Calculated properties

wurtzite-phase ZnO(0001) ALD starting surface with 5.6 bridging hydroxyls (OH) per nm², reaction O-H* + In(acac)3 → O-In(acac)2* + Hacac (first ligand exchange), 1.08 nm² cell by r2SCAN+rVV10 (remark: the polar slab has an unscreened field) -> r(In-O), bond formed, in the product geometry 1.99 Å
bixbyite Y2O3(111) ALD starting surface with 3.1 bridging hydroxyls (OH) per nm², reaction O-H* + InMe3 → O-InMe2* + CH4 (first ligand exchange), 1.94 nm² cell by r2SCAN+rVV10 -> r(In-O), bond formed, in the product geometry 2.21 Å